amorphous Ga-Zn oxide (Ga:Zn = 1:5), O atom (neighbours Zn at 1.95 Å (which has 4 O), Zn at 1.96 Å (4 O), Zn at 2.00 Å (4 O), Ga at 2.11 Å (5 O)), defect-free, quenched sample 3 | r2SCAN ΔSCF (remark: not checked against measurements; a learned potential made the glass) | O 1s core-level binding energy shift relative to the O average in the defect-free film 0.16 eV
an O vacancy holding one H in amorphous Al-Sn-Zn oxide (Al:Sn:Zn = 1:2:4), mean over sites, Fermi level at the conduction band minimum, against ½O2 and ½H2 | r2SCAN (remark: a learned potential made the glass; not checked against measurements) | formation energy in charge state +1 2.90 eV
amorphous phase of In-Ga-Zn-O with 1:4:1 cation stoichiometry, Ga atom (with a share of the trapped electrons; neighbours O at 1.83, 1.90 and 1.91 Å; nearest metal In at 2.64 Å; 1.48 Å from the defect) at an O vacancy (charge 0; the missing O was bonded to 1 In, 1 Ga and 1 Zn; nearest metals Ga at 1.5 Å, In at 1.8 Å, Zn at 2.5 Å, Ga at 3.3 Å and Ga at 3.5 Å) | HSE06 ΔSCF on r2SCAN geometries (remark: not checked against measurements; a learned potential made the glass) | Ga 2p core-level binding energy shift relative to the Ga average in the defect-free film -0.78 eV
theta-Al2O3 (C2/m), N on O's site next to interstitial H, charge +1, spin 1/2, on the O site with 3 Al at a mean 1.79 Å, about C1 symmetry, nucleus: H with 1 O at 1.07 Å, part of the defect, 3.15 Å from the atom with the most spin | DD-PBE0 on HSE06 geometries (remark: this charge is never the stable one) | isotropic ¹H HFCC a_iso 0.10 MHz | ¹H dipolar hyperfine coupling T (A∥ = a_iso + 2T) 2.21 MHz | net spin within the atom's Voronoi cell 0.000 electrons
Ir(100) with adsorbed C6H6 | detailed balance with unit sticking on rev-vdW-DF2 (remark: this method missed its lab check on binding energies) | desorption rate constant at 200 °C, log10(k/s⁻¹) -15.5 | desorption rate constant at 300 °C, log10(k/s⁻¹) -9.8 | desorption rate constant at 400 °C, log10(k/s⁻¹) -5.8
4H-carborundum (P63mc), F_i-S_C pair, 4H polytype, charge +1, on the C site with 4 Si at 1.88 to 1.90 Å | r2SCAN (remark: such values missed their lab check; the frozen core may make Si's shifts 10 to 20% too large) | initial-state shift in Si 2p core-electron binding energy (ΔCEBE) from its perfect-crystal value, for a single atom 1.8 Å from the defect center 1.13 eV | initial-state E_B(defective) − E_B(pristine) for Si 2p, averaged over 2 atoms 2.2 Å from the defect center 1.02 eV | initial-state E_B(defective) − E_B(pristine) for Si 2p, averaged over 2 atoms 2.8 Å from the defect center 0.56 eV | initial-state shift in Si 2p core-electron binding energy (ΔCEBE) from its perfect-crystal value, for a single atom 3.0 Å from the defect center 0.46 eV | initial-state shift in Si 2p core-electron binding energy (ΔCEBE) from its perfect-crystal value, for a single atom 3.2 Å from the defect center 0.88 eV
adsorbed P atom on Rh(100) | RPBE//rev-vdW-DF2 (remark: the same calculation in rev-vdW-DF2 missed its lab check) | energy of formation from PH3(g) and H2(g) -2.50 eV
amorphous indium zinc oxide with an atomic In:Zn ratio of 2:1, In atom (bonded to 6 O; 3.96 Å from the defect) at an O vacancy (charge +2; the missing O was bonded to 3 In; nearest metals In at 2.1 Å, In at 2.5 Å, In at 2.8 Å, Zn at 3.0 Å and Zn at 3.3 Å) | HSE06 on r2SCAN geometries (remark: such values missed their lab check, which had only other elements; a learned potential made the glass; includes a lasting rearrangement of the glass) | ¹¹⁵In quadrupolar coupling constant C_Q 321 MHz
α-In2Se3-type AlInSe3 QL, atomic order Se-Al-Se-In-Se (bottom first), relaxed from a polar start, fourfold metal below and sixfold above | r2SCAN (remark: not checked against measurements; another form is lower than the polar one) | VBM relative to the vacuum level above -6.550 eV | conduction band minimum relative to the top vacuum level -5.028 eV
amorphous indium zinc oxide with an atomic In:Zn ratio of 1:2, O atom (bonded to 2 In and 2 Zn; 3.82 Å from the defect) at interstitial H (charge -1; as a hydroxyl; nearest metals Zn at 2.4 Å, Zn at 2.4 Å, Zn at 2.4 Å, Zn at 2.4 Å and In at 2.5 Å) | r2SCAN (remark: not checked against measurements; a learned potential made the glass; it may ionize in a larger cell; metals trap two of the electrons, and in HSE06 such forms are almost never as stable as charge +1; without the cell's charged background, about 0.2 eV higher per unit of positive charge; with the core hole its sign may differ) | initial-state O 1s core-level shift (CLS) from the mean O binding energy in the defect-free film -0.45 eV | O 1s binding energy shift without final-state effects, relative to the same atom in the absence of the defect 0.01 eV
diamond cubic elemental silicon, K_Si, neutral, 1 unpaired electron, K relaxed off the site, 1e20 defects/cm³, 300 K, relaxation-time approximation | HSE06 (partly with r2SCAN force constants) + T-matrix and Boltzmann transport (remark: the same calculation in r2SCAN missed its lab check; leaves out scattering by the defect's spin or reorientation; from a small supercell, whose images affect the defect strongly; rough, as an atom is too loosely held to be harmonic) | phonon frequency at 50% cumulative lattice thermal conductivity 1.0 THz | MFP below which phonons contribute 50% of the lattice thermal conductivity 1700 nm
amorphous Ga2O3 (a-Ga2O3), O atom (bonded to 3 Ga at 1.83 to 2.16 Å), defect-free, quenched sample 6 | r2SCAN (remark: such values missed their lab check; a learned potential made the glass) | ¹⁷O C_Q 4.46 MHz | electric field gradient asymmetry parameter 0.44
ordered Hf0.5Zr0.5O2 (Pc), Si_Hf, net spin 1 μB at charge +1 and 0 μB at charge 0 | HSE06 (remark: it has rearranged away from the named sites) | total mass-weighted distortion ΔQ (+1/0) 3.51 amu^½ Å | largest atom displacement on changing charge state, +1/0 0.35 Å
isolated Ni adatom at the B-type step (triangular microfacet) on Mg(0001) | r2SCAN+rVV10 (remark: the adatom is metastable, as it's lower once it enters or rearranges the surface) | adatom energy at the step bottom relative to the terrace -0.966 eV
wurtzite gallium mononitride, Ca_Ga-Be_Ga pair, net spin 1 μB at charge -1 and 0 μB at charge -2 | HISS (remark: the pair isn't bound at some charges; such barriers missed their lab check, and real ones can be far lower) | classical electron capture barrier at charge -1 from the configuration coordinate diagram 0.74 eV | E_b (Marcus), electron capture, q = -1 0.72 eV | Marcus barrier for hole capture in charge state -2 0.35 eV
amorphous phase of In-Ga-Zn-O with 1:1:4 cation stoichiometry, nearest metal to an H on metal at an O vacancy holding two H (charge 0) | r2SCAN ΔSCF (remark: not checked against measurements; a learned potential made the glass; some sites include a lasting rearrangement of the glass) | mean shift in Ga 2p core-electron binding energy (ΔCEBE) across 4 sites where the atom is gallium, measured from that element's average in the defect-free film 0.18 eV | minimum Ga 2p core-level shift (CLS) across 4 Ga sites, referenced to the mean Ga binding energy in the defect-free film -0.14 eV | Ga 2p chemical shift with respect to the average Ga 2p binding energy in the defect-free film, highest of 4 sites where that atom is gallium 0.44 eV | dispersion (1 s.d.) of gallium 2p core-level shifts among the 4 such sites occupied by gallium 0.25 eV | mean shift in Zn 2p core-electron binding energy (ΔCEBE) across 7 sites where the atom is zinc, measured from that element's average in the defect-free film 0.23 eV | minimum Zn 2p core-level shift (CLS) across 7 Zn sites, referenced to the mean Zn binding energy in the defect-free film -0.18 eV